Computed values

1. H4KN2Rb (space group No. 6), uniaxially strained by +1.5% along [100]: PBE+D3(BJ) mean electron effective mass 0.41 electron masses
2. zinc titanium tin oxide Zn2TiSnO6 (space group No. 146), constrained to the Cd2TiSnO6 lattice: PBEsol mean electron effective mass 0.33 electron masses
3. beryllium cadmium zinc sulfide BeCd4Zn3S8 (space group No. 6): r2SCAN+D4 mean electron effective mass 0.21 electron masses
4. ordered Mg0.5Zn0.5O (space group No. 115): PBE mean electron effective mass 0.26 electron masses
5. BrGaS, two-dimensional crystal: PBEsol+SOC mean electron effective mass 0.64 electron masses
6. ordered GaSe0.25S0.75, two-dimensional crystal, uniaxial strain of +0.8% in the sheet plane, transverse to the shortest primitive vector: r²SCAN mean electron effective mass 0.21 electron masses
7. cesium lanthanum zirconium oxide CsLaZr2O6 (space group No. 38), uniaxially strained by -2% along [010]: PBE (remark: doubtful) mean electron effective mass 0.77 electron masses
8. ScCu4In3O8 (space group C2/m), +1.6% biaxial strain in the (001) plane: PBE mean electron effective mass 0.51 electron masses
9. SnC2O6 (space group C2): PBEsol mean electron effective mass 0.66 electron masses
10. aluminum lead niobium oxide AlPb2NbO6 (space group No. 25), constrained to the ScPb2NbO6 lattice: r²SCAN (remark: doubtful) mean electron effective mass 1.39 electron masses
11. 14H-CSi, uniaxially strained by -0.8% along [1-100]: GFN1-xTB (tight binding) (remark: doubtful) mean electron effective mass 0.62 electron masses [expt.: unstrained CSi (phase not stated): electron mass = 0.6 m_e (mean value)]
12. AsK4PZn (space group No. 160), uniaxially strained by -1.5% along [11-20]: r²SCAN mean electron effective mass 0.28 electron masses
13. rutile O2Ti (space group No. 136), +5.4% shear, axes [110] and [001]: WC (remark: doubtful) mean electron effective mass 0.83 electron masses [expt.: unstrained O2Ti (anatase, I41/amd): electron mass = 1 m_e (approximate)]
14. monoclinic HfO2 (space group No. 14): SCAN mean electron effective mass 1.30 electron masses
15. Al3As2Ga3Sb4 (space group No. 8), -2.4% (100) biaxial strain, out-of-plane dimension fixed: MS2 mean electron effective mass 0.15 electron masses
16. ordered W0.25Mo0.75Te2 (space group No. 44): r2SCAN+rVV10 (remark: doubtful) mean electron effective mass 0.48 electron masses
17. YScInN3 (space group P3m1): LDA mean electron effective mass 0.47 electron masses
18. fluorite CdF2 (space group Fm-3m), -1.5% uniaxial strain along [110]: WC mean electron effective mass 0.37 electron masses [expt.: unstrained CdF2 (Fm-3m): electron mass = 0.4 m_e]
19. GeO6SnZn2 (space group No. 12), uniaxially strained by -1% along [001]: r²SCAN mean electron effective mass 0.25 electron masses
20. Y3Si6N11 (space group P4bm), -2% uniaxial strain along [001]: PBE mean electron effective mass 1.89 electron masses
21. ordered Na0.5Li0.5C (space group No. 15): PBE (remark: doubtful) mean electron effective mass 0.91 electron masses
22. GeN4O2Si2Ti (space group No. 1), uniaxially strained by -1% along [010]: LDA (remark: doubtful) mean electron effective mass 1.34 electron masses
23. GeMgO3 (space group No. 12): GLLB-SC mean electron effective mass 0.39 electron masses
24. α-alane (AlH3), biaxially strained by -1.6% in the (0001) plane: PW91 mean electron effective mass 0.31 electron masses
25. scandium aluminum oxide Sc3AlO6 (space group No. 8), constrained to the Ga3AlO6 lattice: PBEsol mean electron effective mass 0.85 electron masses
26. AsGe2P3Zn2 (space group No. 5): PBE mean electron effective mass 0.07 electron masses
27. Hf3ZrS6Se2 (space group Pm): PBE mean electron effective mass 0.47 electron masses
28. cadmium scandium sulfide CdSc2S4 (space group No. 1): LDA (remark: doubtful) mean electron effective mass 1.98 electron masses
29. AlAsIn2P2 (space group No. 44), -3% strain along [010], no Poisson relaxation: GLLB-SC mean electron effective mass 0.12 electron masses
30. cadmium bromide CdBr2, two-dimensional crystal, constrained to the CdCl2 lattice: LDA mean electron effective mass 0.34 electron masses
31. ordered Mg0.25Zn0.75O (space group No. 156): LDA mean electron effective mass 0.20 electron masses
32. tetragonal WO3 (space group P4/ncc), +1.5% uniaxial strain along [110]: PBEsol (remark: doubtful) mean electron effective mass 0.24 electron masses [expt.: unstrained WO3 (P21/c): electron mass = 0.9 m_e (298 K, approximate value)]